* amorphous oxide of In and Ga in the atomic ratio 1:2, O atom (neighbours Ga at 1.91 Å (which has 4 O), Ga at 1.92 Å (5 O), In at 2.18 Å (6 O); 3.41 Å from the defect) at an O vacancy (charge +2; the missing O was bonded to 4 In; nearest metals In at 2.0 Å, In at 2.2 Å, In at 2.5 Å, Ga at 3.2 Å and In at 3.5 Å), 1 eV broadening, energy scale calibrated to ZnO's measured peak: r2SCAN with a full core hole (remark: not checked against measurements; a learned potential made the glass; includes a lasting rearrangement of the glass) maximum cross-section σ_max of the 1st of 2 O K-edge absorption peaks 1.16 Mb, oxygen K-edge photoabsorption cross section at peak 2 of 2 0.36 Mb
* amorphous-phase In₂O₃, O atom (neighbours In at 2.10 Å (which has 5 O), In at 2.16 Å (6 O), In at 2.19 Å (6 O)), defect-free, quenched sample 2, rearranged to a lower form, 1 eV broadening, energy scale calibrated to ZnO's measured peak: r2SCAN with a full core hole (remark: not checked against measurements; a learned potential made the glass) maximum cross-section σ_max of the 1st of 2 O K-edge absorption peaks 0.73 Mb, oxygen K-edge photoabsorption cross section at peak 2 of 2 0.90 Mb
* amorphous phase of In-Ga-Zn-O with 1:4:1 cation stoichiometry, O atom (neighbours Ga at 1.88 Å (which has 5 O), Zn at 1.95 Å (4 O), Zn at 2.00 Å (4 O), In at 2.42 Å (6 O)), defect-free, quenched sample 3, 1 eV broadening, energy scale calibrated to ZnO's measured peak: r2SCAN with half a core hole (remark: not checked against measurements; a learned potential made the glass) maximum cross-section σ_max of the 1st of 4 O K-edge absorption peaks 1.10 Mb, oxygen K-edge photoabsorption cross section at peak 2 of 4 0.80 Mb, σ_abs at the 3rd of 4 O K-edge peaks 0.65 Mb, O K-edge XAS intensity at the top of peak 4 of 4 (as a cross section) 0.70 Mb
* amorphous Ga-Zn oxide (Ga:Zn = 1:2), O atom (neighbours Ga at 1.97 Å (which has 5 O), Zn at 1.97 Å (4 O), Zn at 1.99 Å (4 O), Zn at 2.08 Å (5 O)), defect-free, quenched sample 3, 1 eV broadening, energy scale calibrated to ZnO's measured peak: r2SCAN with half a core hole (remark: not checked against measurements; a learned potential made the glass) maximum cross-section σ_max of the 1st of 4 O K-edge absorption peaks 1.34 Mb, oxygen K-edge photoabsorption cross section at peak 2 of 4 1.20 Mb, σ_abs at the 3rd of 4 O K-edge peaks 0.53 Mb, O K-edge XAS intensity at the top of peak 4 of 4 (as a cross section) 0.52 Mb
* amorphous phase of In-Ga-Zn-O with 1:3:6 cation stoichiometry, O atom (neighbours Zn at 1.86 Å (which has 4 O), Zn at 1.89 Å (4 O), Zn at 1.89 Å (4 O)), defect-free, quenched sample 7, 1 eV broadening, energy scale calibrated to ZnO's measured peak: LAK with a full core hole on r2SCAN geometries (remark: not checked against measurements; a learned potential made the glass) maximum cross-section σ_max of the 1st of 4 O K-edge absorption peaks 0.75 Mb, oxygen K-edge photoabsorption cross section at peak 2 of 4 0.94 Mb, σ_abs at the 3rd of 4 O K-edge peaks 0.48 Mb, O K-edge XAS intensity at the top of peak 4 of 4 (as a cross section) 0.44 Mb
* amorphous oxide of Ga and Zn in the atomic ratio 1:1, O atom (neighbours Ga at 1.85 Å (which has 4 O), Ga at 1.85 Å (4 O), Zn at 2.21 Å (4 O), Zn at 2.36 Å (5 O)), defect-free, quenched sample 4, 1 eV broadening, energy scale calibrated to ZnO's measured peak: r2SCAN with half a core hole (remark: not checked against measurements; a learned potential made the glass) maximum cross-section σ_max of the 1st of 4 O K-edge absorption peaks 0.99 Mb, oxygen K-edge photoabsorption cross section at peak 2 of 4 1.05 Mb, σ_abs at the 3rd of 4 O K-edge peaks 0.89 Mb, O K-edge XAS intensity at the top of peak 4 of 4 (as a cross section) 0.53 Mb
* amorphous oxide of In and Ga in the atomic ratio 2:1, O atom (neighbours Ga at 1.90 Å (which has 4 O), In at 2.12 Å (6 O), In at 2.17 Å (6 O), In at 2.26 Å (6 O)), defect-free, quenched sample 6, 1 eV broadening, energy scale calibrated to ZnO's measured peak: LAK with a full core hole on r2SCAN geometries (remark: not checked against measurements; a learned potential made the glass) maximum cross-section σ_max of the 1st of 3 O K-edge absorption peaks 1.24 Mb, oxygen K-edge photoabsorption cross section at peak 2 of 3 1.04 Mb, σ_abs at the 3rd of 3 O K-edge peaks 0.36 Mb
* amorphous phase of In-Ga-Zn-O with 3:1:2 cation stoichiometry, O atom (neighbours Zn at 1.95 Å (which has 4 O), In at 2.05 Å (5 O), In at 2.06 Å (6 O)), defect-free, quenched sample 7, 1 eV broadening, energy scale calibrated to ZnO's measured peak: r2SCAN with half a core hole (remark: not checked against measurements; a learned potential made the glass) maximum cross-section σ_max of the 1st of 3 O K-edge absorption peaks 0.99 Mb, oxygen K-edge photoabsorption cross section at peak 2 of 3 1.03 Mb, σ_abs at the 3rd of 3 O K-edge peaks 0.41 Mb